First-principles data

Within HSE06, a neutral C vacancy (site 2 of 2) in V8GaC4 (space group P-1) (26-atom cell, from the pure elements) (remark: doubtful: it includes the strain energy of another functional's geometry) is found to have an energy of formation of 2.81 eV. Within r²SCAN+D3(BJ)-ATM, neutral antisite Ta on the Ru sublattice (site 2 of 3) in rhombohedral Ti2Ta2Ru3Cu (space group R3m, no. 160) (32-atom cell, chemical potentials of the pure elements) (remark: doubtful) is found to have an energy of formation of 0.83 eV. A neutral Mo vacancy (site 3 of 5) in Mo12PtGe3 (space group Pmmm) (32-atom cell, from the pure elements) was studied in PET-OMat-S (machine-learned potential), where its energy of formation equals 2.19 eV. Neutral interstitial F in famatinite-type InGa3N4 (32-atom cell, chemical potentials of the pure elements) was studied in r²SCAN+rVV10+SOC (remark: doubtful: it includes the strain energy of another functional's geometry), where its energy of formation equals 0.70 eV. Within r²SCAN+SOC, a neutral In vacancy in Pd2InO4 (space group I41/a) (28-atom cell, from the pure elements) (remark: doubtful: it includes the strain energy of another functional's geometry) is found to have an energy of formation of 8.03 eV. Within GGA-PBEsol, a neutral missing Pd atom in tetragonal CaPdAlSi2 (space group I-4m2, no. 119) (45-atom cell, chemical potentials of the pure elements) is found to have an energy of formation of 2.49 eV. Within PET-MAD-S 1.6 (machine-learned potential), neutral antisite Se on the S sublattice in tetragonal Al2S2Se (space group I41md, no. 109) (40-atom cell, chemical potentials of the pure elements) is found to have an energy of formation of 0.51 eV. A neutral Rh vacancy (site 3 of 3) in Sr2Rh5Ge4 (space group Fmmm) (33-atom cell, from the pure elements) was studied in r²SCAN, where its energy of formation equals 1.69 eV.